DFT results

1. Ni<sub>3</sub>Ru<sub>5</sub> (space group No. 187): DFT-PBEsol frequency of the lowest Γ-point optical mode (negative values denote imaginary frequencies) 58.81 cm^-1
2. BrI<sub>2</sub>Li<sub>3</sub> (space group No. 44): PET-MAD-S 1.6 (machine-learned potential) frequency of the lowest Γ-point optical mode (negative values denote imaginary frequencies) 41.02 cm^-1